formula	system	functional	shortest N(adsorbate)-Co(surface) bond length [Å]	largest Hf-N bond length change upon adsorption [Å]	largest Hf-C bond length change upon adsorption [Å]	largest C-N bond length change upon adsorption [Å]
HfCp(NMe2)3 adsorbed on bare Co(0001)	adsorbed without dissociation, 0.68/nm²	r²SCAN+rVV10	2.13	0.109	0.061	0.021